crystal, space group, method, logarithmic average phonon frequency ω_log in r2SCAN [meV], London magnetic penetration depth of the defect-free crystal from r2SCAN [nm], r2SCAN superconducting coherence length in the clean limit [nm], relative spread of the superconducting gap Δk across the Fermi surface in r2SCAN [%], twice the first moment of the Eliashberg function α²F(ω) in r2SCAN [meV²]
ThTc2Si2, I4/mmm, r2SCAN meta-GGA, 12.7, 58, 65, 69, 273
tetragonal SrRh2BP, "P4/nmm, tetragonal", r2SCAN meta-GGA, 20.1, 70, 197, 46, 398
tetragonal SrSnP, "P4/nmm, tetragonal", r2SCAN meta-GGA, 8.7, 60, 515, 64, 85
1T-iridium ditelluride, -, r2SCAN meta-GGA, 9.2, 58, 77, 31, 137